First-principles data

α-TiO (space group C2/m), (100) surface, 5.3 Å film; rev-vdW-DF2 (remark: doubtful: it includes the strain energy of another functional's geometry); surface energy γ 2.59 J/m²